Calculated properties

At the PBE level, HgMn$_2$SSe$_2$ in Imm2 shows a magnetic moment of 1.7 μ_B/atom.

According to SCAN, Pb$_2$TiTaO$_6$ in P4/mmm (remark: doubtful) has a magnetic moment of 0.1 μ_B/atom.

At the PBE level, La$_2$FeGaO$_6$ in P4/mmm (remark: doubtful) shows a magnetic moment of 0.2 μ_B/atom.

According to PBE, MnFeTe$_2$ in P$\bar{3}$m1 (under uniaxial strain of -0.5% in the [0001] direction) has a magnetic moment of 1.2 μ_B/atom.